{"compound": "K2Li4SbAs", "space_group": "Pmm2", "method": "DFT-PBEsol", "average volume per atom [Å³ per atom]": 25.0}
{"compound": "Cu2AgAuGa4O8", "space_group": "C2/m", "method": "DFT-r2SCAN", "formation enthalpy [eV per atom]": -1.44}